{"compound": "InGaZnO₄ (amorphous)", "system": "O atom (bonded to 2 In, 1 Ga and 1 Zn; 2.71 Å from the defect) at an O vacancy holding one H (charge +1; as H on metal; the missing O was bonded to 1 In and 2 Zn; nearest metals Zn at 2.0 Å, In at 2.1 Å, Zn at 2.3 Å, Ga at 2.8 Å and Ga at 3.0 Å)", "method": "LAK on r2SCAN geometries", "remark": "such values missed their lab check; a learned potential made the glass", "oxygen-17 quadrupolar coupling C_Q [MHz]": 2.33}
{"compound": "a-SiO₂ (4.1 OH/nm²)", "system": "reaction O-H* + Ru(tmm)(CO)3 → O-Ru(CO)3(tmm·H)* (Ru(tmm)(CO)3 = tricarbonyl(trimethylenemethane)ruthenium) at a full inhibitor layer of butanoic acid (bound by nPrCOOH + OH* → C4H7O2* + H2O; 3.4 per nm²), less one molecule per cell,, cell footprint 1.45 nm², gas pressure set to 10 Pa", "method": "transition-state theory on HSE06-D3(BJ)//r2SCAN+rVV10", "remark": "not checked against measurements; an unconfirmed saddle; one patch of a glass that a learned potential made; the product can fall back, so it assumes a further step that takes 1 s; the slab has a lower form; with estimated vibrations", "log10 of the net rate per site in s⁻¹ at 150 °C, for this reaction in the absence of competing ones": -7.7, "log10 of the net rate per site in s⁻¹ at 250 °C, for this reaction in the absence of competing ones": -9.0, "log10 of the net rate per site in s⁻¹ at 350 °C, for this reaction in the absence of competing ones": -9.8}